Computed values

r2SCAN gives CaFe3Ni2 (space group P6/mmm) a largest atomic moment of 2.95 μB, a magnetisation of 1.27 T, a size of the spin polarisation at Fermi level of 69 % and a lead of parallel spins over the best other order of 52 meV per magnetic atom.
r2SCAN predicts that Sc3Hf6Co8 (space group P2/m) has a largest atomic moment of 1.41 μB, a magnetisation of 0.28 T, a size of the spin polarisation at Fermi level of 57 % and a lead of parallel spins over the best other order of 12 meV per magnetic atom.
r²SCAN+U predicts that MnAs2O4 (space group C2) has a largest atomic moment of 4.07 μB, a magnetisation of 0.00 T and a lead of parallel spins over the best other order of -50 meV per magnetic atom.
HSE06 gives Cu2B2O5 (space group P-1) a largest atomic moment of 0.78 μB, a magnetisation of 0.00 T and a lead of parallel spins over the best other order of -3 meV per magnetic atom.
r²SCAN+U gives FeSbO3 (space group P2_1/c) a largest atomic moment of 3.97 μB, a magnetisation of 0.00 T and a lead of parallel spins over the best other order of -11 meV per magnetic atom.
r²SCAN+rVV10 gives Ba3La5Ga12 (space group R-3m) a largest atomic moment of 0.12 μB, a magnetisation of 0.01 T and a size of the spin polarisation at Fermi level of 6 %.
r2SCAN gives Ta2Co3Ge (space group P63/mmc) a largest atomic moment of 1.05 μB, a magnetisation of 0.00 T, a size of the spin polarisation at Fermi level of 0.00 % and a lead of parallel spins over the best other order of -7 meV per magnetic atom.
r2SCAN predicts that Gd16O25 (space group R3) (remark: the magnetic order is undecided) has a largest atomic moment of 6.86 μB, a magnetisation of 2.03 T and a lead of parallel spins over the best other order of 1 meV per magnetic atom.
r2SCAN predicts that MgTcSi62 (space group R3m) has a largest atomic moment of 2.16 μB, a magnetisation of 0.00 T and a lead of parallel spins over the best other order of -3 meV per magnetic atom.
r2SCAN gives Ni2Cr3O12 (space group P2_1/c) a largest atomic moment of 1.57 μB, a magnetisation of 0.00 T and a lead of parallel spins over the best other order of -3 meV per magnetic atom.
r2SCAN gives Mn2FeRh3Sb2 (space group P-4m2) a largest atomic moment of 3.85 μB, a magnetisation of 1.08 T, a size of the spin polarisation at Fermi level of 80 % and a lead of parallel spins over the best other order of 81 meV per magnetic atom.
r2SCAN gives La6Ga2Ge (space group P-62m) a largest atomic moment of 0.32 μB, a magnetisation of 0.16 T, a size of the spin polarisation at Fermi level of 67 % and a lead of parallel spins over the best other order of 5 meV per magnetic atom.
r²SCAN+U predicts that Ni37Os2O40 (space group P1) has a largest atomic moment of 1.67 μB, a magnetisation of 0.03 T and a lead of parallel spins over the best other order of -95 meV per magnetic atom.
r²SCAN+U gives Zn11Mn6Fe6O32 (space group C2/m) (remark: the magnetic order is undecided) a largest atomic moment of 3.98 μB, a magnetisation of 0.20 T and a lead of parallel spins over the best other order of -5 meV per magnetic atom.
r2SCAN predicts that Y11Ni60C6 (space group Im-3m) has a largest atomic moment of 0.45 μB, a magnetisation of 0.13 T, a size of the spin polarisation at Fermi level of 28 % and a lead of parallel spins over the best other order of 9 meV per magnetic atom.
r²SCAN+rVV10 gives Ba2CeN2 (space group R-3m) a largest atomic moment of 0.52 μB, a magnetisation of 0.00 T, a size of the spin polarisation at Fermi level of 0.00 % and a lead of parallel spins over the best other order of -8 meV per magnetic atom.